According to PBE0, ordered LaGa0.5Al0.5O3 (R-3) has a theoretical direct band gap of 6.70 eV, a theoretical band gap with SOC of 6.63 eV and a density of 6.92 g/cm^3.

At the r2SCAN level, 4H-InN shows a G of 56 GPa and a Young modulus of 148 GPa.